{"compound": "TaVNb2O10", "space_group": "Cm", "method": "MACE-MPA-0+D3(BJ) (machine-learned potential)", "remark": "doubtful: the cell and its end members may not have kept one structure", "energy of mixing from TaNbO5 and VNbO5 in the C2/m structure [meV/atom]": 3.866}